{"compound": "amorphous InGaZnO4 with a low mass density of 5.53 g cm⁻³", "system": "H atom (of a hydroxyl; nearest O at 0.968 and 2.86 Å; its O has Ga at 1.93 Å (which has 4 O), Zn at 2.03 Å (5 O)) at interstitial H (charge -1; as a hydroxyl; nearest metals Ga at 2.4 Å, Zn at 2.5 Å, In at 3.1 Å, Ga at 3.4 Å and Zn at 3.6 Å)", "method": "r2SCAN", "remark": "such values missed their lab check, which had only other elements; a learned potential made the glass; metals trap two of the electrons, and in HSE06 such forms are almost never as stable as charge +1; includes a lasting rearrangement of the glass", "quadrupole coupling C_Q of ²H [MHz]": 0.296, "field-gradient asymmetry η": 0.04}